MS2 gives CdInSbSe in R3m (remark: doubtful: it includes the strain energy of another functional's geometry) a formation energy per atom of -0.30 eV per atom.

MVS gives CaLaTe2 in P4/mmm an electronic density of states near the Fermi level (within about 0.4 eV) of 0.410 states/eV per atom.

DFT-PBEsol predicts that ScTiAu2 in P2/m (2 + 2 superlattice) has a bulk modulus K of 129 GPa.

SevenNet-0 (machine-learned potential) gives NiAgIn4 in P4/nbm (1 + 1 superlattice) (remark: doubtful: it relaxed to a cell whose proportions differ from the given one's by over 8%) a GH of 9.14 GPa, an aggregate Young's modulus Y (VRH) of 26.06 GPa, a Poisson's ratio (Voigt–Reuss–Hill average) of 0.426, a longitudinal sound velocity vl (polycrystalline) of 2.943 km/s, a S-wave velocity of the polycrystalline material of 1.055 km/s and a Debye temperature from elastic constants of 129.1 K.

DFT-PBEsol gives TaNbMn2Ni4 in P4/mmm (1 + 1 superlattice) a magnetic moment of 0.56 μB per atom.

TASK predicts that SrCaAg2AsP in P3m1 (1 + 1 superlattice) (remark: doubtful) has an electron effective mass of 0.38 m₀.

SevenNet-l3i5 (machine-learned potential) gives Sc2NiRuGa2 in Pmma (1 + 1 superlattice) a bulk modulus K of 119 GPa.

DFT-r2SCAN predicts that AlGaSe3 in Pmm2 (2 + 2 superlattice) has an average volume per atom of 25.3 Å3/atom.

DFT-r2SCAN predicts that Cd2TaN3 in Cmc21 has an electron effective mass of 0.55 m₀.

DFT-r2SCAN predicts that Ba2SnPbO6 in P4/mmm (2 + 2 superlattice) has an electronic density of states near the Fermi level (within about 0.4 eV) of 0.238 states/eV per atom.

r2SCAN-L gives Re2AlGaSi2 in P21/m (2 + 2 superlattice) a calculated bandgap of 0.43 eV.

AM05 gives AgPtB in P-6m2 (2 + 2 superlattice) a calculated bandgap of 0.00 eV.